Computed values

1. In2Ga2SeS3, 2D sheet: PBEsol average nearest-neighbor distance 2.451 Å, thickness d from the bottommost to the topmost atom 5.078 Å, lattice constant a 3.738 Å, lattice parameter b 6.467 Å, mean separation ⟨d⟩ between sulfur and its 3 closest neighbors 2.423 Å, mean separation ⟨d⟩ between selenium and its 3 closest neighbors 2.591 Å
2. (010) orthorhombic Ni2GeSi surface [Pmc2_1], 11.5 Å film: PBE average nearest-neighbor distance 2.307 Å, separation of the film's two opposite outermost atomic planes 10.09 Å, min. internuclear distance 2.231 Å
3. (100) monoclinic In2O3 surface [C2/m], 17.4 Å film: r²SCAN average nearest-neighbor distance 2.090 Å, separation of the film's two opposite outermost atomic planes 16.08 Å, min. internuclear distance 2.049 Å
4. trigonal InGaSeTe [P3m1], 2D sheet, 1 layer: PBE+D3(BJ) average nearest-neighbor distance 2.643 Å, thickness d from the bottommost to the topmost atom 5.200 Å, lattice constant a 4.045 Å
5. (11-20) trigonal SiC surface [P3m1], 9.3 Å film: PBE average nearest-neighbor distance 1.743 Å, separation of the film's two opposite outermost atomic planes 7.883 Å, min. internuclear distance 1.363 Å
6. (010) monoclinic InGa3As3Sb surface [Cm], 8.3 Å film: PBEsol average nearest-neighbor distance 2.492 Å, separation of the film's two opposite outermost atomic planes 7.250 Å, min. internuclear distance 2.426 Å
7. Cu [Fm-3m], (001) surface, 16.3 Å film: PBE average nearest-neighbor distance 2.560 Å, separation of the film's two opposite outermost atomic planes 14.52 Å, min. internuclear distance 2.539 Å
8. (010) orthorhombic PtPdSi2 surface [Pmc2_1], 12.2 Å film: PBE average nearest-neighbor distance 2.416 Å, separation of the film's two opposite outermost atomic planes 10.94 Å, min. internuclear distance 2.382 Å
9. (100) α-WSi2 surface, 9.7 Å film: PBE average nearest-neighbor distance 2.574 Å, separation of the film's two opposite outermost atomic planes 8.015 Å, min. internuclear distance 2.529 Å
10. (11-20) hexagonal CaMgSi surface [P-6m2], 4.6 Å film: PBEsol average nearest-neighbor distance 2.767 Å, separation of the film's two opposite outermost atomic planes 3.090 Å, min. internuclear distance 2.636 Å
11. (10-10) trigonal Zr3C2N surface [P-31m], 14.6 Å film: PBEsol average nearest-neighbor distance 2.239 Å, separation of the film's two opposite outermost atomic planes 12.90 Å, min. internuclear distance 2.082 Å
12. (0001) alpha-Rh2O3 surface, 9.4 Å film: PBE average nearest-neighbor distance 1.991 Å, separation of the film's two opposite outermost atomic planes 8.058 Å, min. internuclear distance 1.927 Å